Ga2SnTi5 (space group I4/mcm, tetragonal)
functional: r2SCAN
mean Bader basin volume (Ti): 13.2 Å³
mean Bader basin volume (Ga): 21.9 Å³
mean Bader basin volume (Sn): 29.7 Å³

Zn3As2 (trizinc diarsenide) (space group P42/nmc, tetragonal)
functional: r2SCAN shifted to the HSE06 gap
calculated onset above band gap: 0.54 eV
onset of direct absorption at 10 per μm: 1.91 eV
direct absorption at 589 nm: 24 per μm
efficiency of an ideal solar cell 0.5 μm thick by direct absorption: 13.3 %

Cu10LaNi2 (space group Fmmm, orthorhombic)
functional: r2SCAN
width of hyperbolic range: 0.00 eV
mean interband ε2 from 800 to 2500 nm: 48

Cu6ScSi2 (space group P4/mmm, tetragonal)
functional: r2SCAN
interband ε2 (3 eV): 14
interband ε2 (5 eV): 6.2